Relaxed structures from a DFT study of a free-standing (100) film of 8 cation layers cut from anatase (I41/amd) TiO2; 2×1 cell, with 7 HF taken up on each face per 72 Å² cell

They can include metastable forms, forms that only their symmetry keeps from distorting, and reference structures, such as a clean host or a free molecule. Many lattices were held, and may come from another functional. Learned potentials proposed many of the starting structures, and made any amorphous part.

A film (14 F, 14 H, 64 O and 32 Ti atoms), relaxed in r2SCAN+rVV10:
124
Lattice="7.5494 0 0 0 9.5298 0 0 0 33" pbc="T T F"
H 0.016 6.266 7.04
O 6.849 6.924 6.98
F 1.195 4.957 7.391
H 7.165 7.78 7.36
H 1.349 4.002 7.465
H 5.94 6.541 7.58
F 5.719 2.581 8.017
F 1.745 2.676 8.029
F 3.816 9.344 7.993
F 7.511 9.212 8.088
F 5.027 6.112 8.207
H 1.727 4.943 9.15
H 5.445 4.995 9.163
H 4.205 7.021 9.151
Ti 3.761 9.526 9.747
O 3.76 2.013 9.848
Ti 5.644 2.403 9.771
Ti 7.52 0.059 9.876
O 1.883 0.412 9.883
O 5.644 0.396 9.926
O 7.537 1.964 9.945
Ti 1.903 2.381 9.856
O 1.887 4.377 9.923
O 5.654 4.355 9.903
F 0.004 7.527 9.926
O 3.779 7.568 9.87
O 5.662 6.763 11.735
O 1.897 2.816 11.762
O 5.653 2.816 11.774
Ti 1.88 4.799 11.845
Ti 5.649 4.766 11.823
O 3.773 5.191 11.819
O 7.543 5.177 11.841
O 1.879 6.76 11.766
Ti 3.784 7.17 11.797
O 0.006 9.109 11.773
O 3.729 9.12 11.765
Ti 7.543 7.151 11.864
Ti 3.768 0 13.603
O 5.655 0.404 13.644
O 7.545 1.986 13.65
Ti 1.887 2.385 13.64
Ti 5.651 2.395 13.617
Ti 7.539 0.018 13.656
O 1.878 0.408 13.664
O 3.767 1.986 13.654
O 1.887 4.37 13.685
O 5.649 4.375 13.684
O 3.793 7.546 13.668
O 7.534 7.542 13.678
O 1.879 2.783 15.549
O 5.661 2.784 15.549
O 3.761 9.13 15.547
Ti 1.885 4.771 15.588
Ti 5.657 4.76 15.589
O 3.77 5.168 15.568
O 7.546 5.167 15.572
O 1.884 6.751 15.553
O 5.659 6.751 15.569
Ti 3.775 7.15 15.566
Ti 7.543 7.146 15.609
O 7.541 9.129 15.552
Ti 3.772 0 17.392
O 1.88 0.395 17.449
O 5.655 0.396 17.432
O 3.768 1.979 17.429
O 7.544 1.978 17.433
Ti 1.88 2.376 17.413
Ti 5.657 2.387 17.412
O 3.773 7.547 17.449
Ti 7.54 9.526 17.435
O 1.885 4.364 17.452
O 5.653 4.363 17.452
O 0.003 7.546 17.455
O 1.876 2.776 19.316
O 5.665 2.772 19.317
O 7.547 5.161 19.348
O 1.886 6.739 19.337
Ti 3.775 7.129 19.345
O 3.781 9.134 19.324
O 7.52 9.13 19.334
Ti 1.878 4.762 19.361
Ti 5.663 4.751 19.384
O 3.769 5.161 19.351
O 5.659 6.742 19.358
Ti 7.546 7.146 19.398
Ti 3.771 9.526 21.137
O 1.885 0.386 21.235
O 3.77 1.97 21.16
O 7.54 1.956 21.183
Ti 1.885 2.347 21.156
Ti 5.664 2.381 21.178
O 1.868 4.331 21.239
O 5.659 4.331 21.227
O 0.035 7.557 21.236
O 3.758 7.568 21.228
Ti 7.529 9.507 21.204
O 5.65 0.383 21.267
O 1.875 2.77 23.078
O 5.657 2.793 23.098
Ti 1.86 4.766 23.144
O 3.776 5.183 23.058
O 1.88 6.735 23.118
O 5.668 6.752 23.075
Ti 3.792 7.088 23.126
F 3.76 9.15 23.075
O 7.533 9.109 23.131
Ti 5.669 4.744 23.23
O 0.003 5.134 23.151
Ti 0.002 7.151 23.254
H 7.103 0.125 23.85
H 5.863 2.151 23.839
H 2.029 2.203 23.85
F 6.277 1.033 24.791
F 3.801 7.465 24.913
F 2.016 4.47 24.972
F 5.595 4.565 24.985
F 7.498 7.332 25.008
H 5.362 0.607 25.421
H 2.408 3.145 25.536
F 2.56 2.189 25.612
H 4.138 8.9 25.641
O 4.454 0.227 26.02
H 3.737 0.885 25.958

A film (14 F, 14 H, 64 O and 32 Ti atoms), relaxed in r2SCAN+rVV10:
124
Lattice="7.5494 0 0 0 9.5298 0 0 0 34.3" pbc="T T F"
H 3.812 6.252 7.04
O 3.094 6.908 6.979
F 4.993 4.944 7.384
H 3.409 7.765 7.355
H 5.145 3.989 7.464
H 2.185 6.525 7.581
F 1.953 2.572 8.03
F 5.537 2.663 8.037
F 0.054 9.334 7.998
F 3.748 9.205 8.081
F 1.273 6.099 8.209
H 5.52 4.932 9.153
H 1.684 4.984 9.167
H 0.444 7.011 9.154
Ti 1.88 2.389 9.784
Ti 7.546 9.512 9.753
Ti 3.757 0.048 9.869
O 1.882 0.383 9.928
O 5.668 0.399 9.882
O 7.546 2 9.861
Ti 5.69 2.369 9.864
O 1.889 4.344 9.91
O 5.673 4.366 9.927
F 3.787 7.516 9.924
O 0.016 7.555 9.873
O 3.774 1.952 9.951
O 1.898 6.752 11.737
O 1.889 2.806 11.782
O 5.682 2.807 11.77
Ti 1.883 4.756 11.825
Ti 5.665 4.787 11.849
O 0.009 5.179 11.828
O 3.778 5.166 11.843
O 5.663 6.75 11.766
Ti 0.019 7.161 11.804
O 3.793 9.098 11.77
O 7.513 9.109 11.767
Ti 3.778 7.138 11.862
Ti 3.776 0.013 13.644
O 1.89 0.397 13.638
Ti 1.885 2.384 13.627
Ti 0.003 9.518 13.61
O 5.663 0.4 13.664
O 0.003 1.979 13.666
O 3.78 1.977 13.655
Ti 5.673 2.377 13.652
O 1.887 4.368 13.691
O 5.669 4.363 13.691
O 0.026 7.538 13.67
O 3.769 7.535 13.677
O 0.002 9.123 15.547
O 3.774 9.128 15.545
O 1.901 2.778 15.56
O 5.66 2.777 15.558
Ti 1.889 4.754 15.583
Ti 5.671 4.762 15.592
O 0.005 5.16 15.574
O 3.78 5.162 15.582
O 1.894 6.743 15.568
O 5.667 6.745 15.553
Ti 0.008 7.149 15.582
Ti 3.777 7.135 15.602
Ti 3.778 0.004 17.408
O 1.892 0.394 17.434
O 5.665 0.395 17.435
O 0.004 1.975 17.432
Ti 1.887 2.377 17.426
Ti 5.672 2.375 17.434
O 0.004 7.543 17.449
Ti 0.004 9.516 17.407
O 3.779 1.981 17.458
O 1.884 4.359 17.46
O 5.674 4.36 17.458
O 3.784 7.554 17.451
O 1.866 2.773 19.337
O 5.692 2.775 19.333
O 3.779 5.167 19.322
O 1.891 6.741 19.339
O 5.669 6.74 19.339
O 0.005 9.136 19.322
O 3.776 9.143 19.324
Ti 1.89 4.757 19.357
Ti 5.668 4.761 19.365
O 0.005 5.157 19.386
Ti 0.006 7.149 19.384
Ti 3.779 7.132 19.376
Ti 3.779 9.513 21.148
O 1.899 0.392 21.228
O 5.659 0.392 21.222
O 0.004 1.963 21.23
O 3.779 1.983 21.227
Ti 1.891 2.366 21.197
Ti 5.663 2.368 21.195
O 1.961 4.346 21.234
O 5.599 4.347 21.233
O 0.003 7.572 21.226
O 3.784 7.571 21.22
Ti 0.003 9.51 21.177
O 1.817 2.803 23.121
O 5.746 2.796 23.112
Ti 1.883 4.782 23.126
Ti 5.672 4.783 23.14
O 0.006 5.153 23.066
O 3.782 5.173 23.13
O 1.893 6.757 23.059
O 5.669 6.755 23.077
O 0.001 9.105 23.119
F 3.782 9.126 23.083
Ti 3.779 7.118 23.213
Ti 0.007 7.156 23.237
H 6.349 2.304 23.728
H 0 0.243 23.848
H 1.245 2.328 23.776
F 7.543 1.684 24.611
F 3.769 7.385 24.95
F 1.869 4.635 24.977
F 5.707 4.604 24.984
F 0.02 7.278 24.995
H 7.231 2.35 25.772
H 6.389 3.704 26.056
H 1.761 4.438 26.445
O 6.912 2.998 26.535
H 0.168 3.434 26.943
F 1.482 4.154 27.321

A film (14 F, 14 H, 64 O and 32 Ti atoms), relaxed in r2SCAN+rVV10:
124
Lattice="7.5494 0 0 0 9.5298 0 0 0 34.3" pbc="T T F"
O 1.192 5.002 6.994
H 1.91 5.658 7.05
H 1.508 4.146 7.373
F 3.097 6.965 7.388
H 3.25 7.919 7.467
H 0.28 5.387 7.592
F 5.715 2.574 8.012
F 3.647 9.246 8.04
F 0.062 9.339 8.034
F 1.854 2.709 8.101
F 6.917 5.815 8.215
H 6.096 4.899 9.164
H 7.339 6.925 9.175
H 3.625 6.975 9.161
Ti 5.658 2.395 9.767
Ti 7.54 9.517 9.788
Ti 3.8 0.009 9.867
O 5.656 0.376 9.867
O 3.778 1.977 9.894
O 7.541 1.993 9.944
Ti 1.868 2.331 9.887
F 1.899 4.393 9.94
O 5.675 4.352 9.886
O 3.78 7.542 9.934
O 0.003 7.564 9.916
O 1.884 0.425 9.957
O 0.009 5.156 11.75
O 1.903 2.811 11.785
O 5.624 2.799 11.78
Ti 5.679 4.745 11.817
O 3.774 5.159 11.78
O 5.669 6.73 11.831
Ti 7.543 7.153 11.834
O 0 9.102 11.791
O 3.792 9.102 11.776
Ti 1.887 4.77 11.877
O 1.889 6.743 11.855
Ti 3.776 7.118 11.856
Ti 5.664 2.391 13.626
Ti 7.544 9.523 13.636
Ti 3.782 0.003 13.65
O 1.89 0.401 13.667
O 5.662 0.4 13.673
O 0.001 1.981 13.653
O 3.773 1.978 13.675
Ti 1.886 2.368 13.662
O 1.879 4.375 13.691
O 5.687 4.371 13.682
O 3.785 7.546 13.699
O 7.544 7.541 13.7
O 1.887 2.784 15.56
O 5.66 2.785 15.559
Ti 1.887 4.771 15.621
Ti 5.67 4.756 15.596
O 0.005 5.165 15.581
O 3.779 5.165 15.566
O 1.892 6.747 15.587
O 5.666 6.749 15.59
Ti 3.783 7.141 15.597
Ti 0.001 7.154 15.595
O 0.006 9.13 15.57
O 3.772 9.133 15.565
Ti 3.779 0.008 17.421
O 0.002 1.982 17.438
O 3.775 1.984 17.447
Ti 1.886 2.379 17.431
Ti 5.666 2.391 17.426
Ti 7.547 9.528 17.436
O 1.889 0.399 17.464
O 5.662 0.4 17.451
O 1.896 4.361 17.468
O 5.664 4.364 17.46
O 0.008 7.547 17.469
O 3.781 7.552 17.468
O 1.875 2.767 19.334
O 5.679 2.774 19.333
O 3.783 9.139 19.342
O 7.536 9.132 19.347
Ti 1.888 4.758 19.406
Ti 5.672 4.752 19.397
O 0.007 5.16 19.364
O 3.779 5.165 19.352
O 1.894 6.738 19.36
O 5.669 6.744 19.369
Ti 0.005 7.148 19.373
Ti 3.782 7.128 19.363
Ti 3.775 0.002 21.159
O 0 1.968 21.216
O 3.777 1.976 21.182
Ti 1.891 2.369 21.179
Ti 5.662 2.394 21.202
O 5.646 4.339 21.239
O 0.035 7.556 21.242
O 3.773 7.569 21.241
Ti 7.537 9.528 21.211
O 1.894 0.391 21.261
O 5.657 0.396 21.274
O 1.904 4.318 21.251
O 1.894 2.787 23.128
O 5.662 2.807 23.124
O 0.003 5.158 23.084
O 3.783 5.186 23.103
O 1.889 6.756 23.11
O 5.672 6.771 23.098
Ti 3.792 7.091 23.136
F 3.784 9.142 23.095
O 7.532 9.108 23.13
Ti 1.871 4.778 23.236
Ti 5.685 4.754 23.248
Ti 0.011 7.154 23.161
H 7.068 0.145 23.834
H 5.854 2.145 23.857
H 1.875 2.215 23.902
F 6.301 1.003 24.742
F 3.783 7.43 24.94
F 1.886 4.56 24.987
F 5.684 4.619 25.005
F 7.546 7.282 25.003
H 5.58 0.323 25.577
H 4.479 8.58 25.766
O 5.025 9.237 26.274
H 7.205 7.456 26.472
H 5.686 8.705 26.796
F 6.841 7.749 27.306
